DFT results

According to vdW-DF2, an isolated sheet of orthorhombic WMoTe4 [Pmma] (N = 2 layers) has a m_e* of 0.48 m0.
According to DFT (LDA), 3R-MoSSe [R3m] has a m_e* of 0.59 m0.